ZrBaGe2 (space group Pmn2_1, no. 31), under uniaxial strain of +2% in the [010] direction; DFT-LDA; longest distance from Ge to its first shell of neighbours: 3.229 Å; mean transverse strain: -0.589 %
ordered Hf0.5Ti0.5Ge (space group Pmma, no. 51), (001) in-plane biaxial strain of +2.4%; DFT (PBEsol); longest distance from Ge to its first shell of neighbours: 3.014 Å; strain normal to the (001) plane: -3.495 %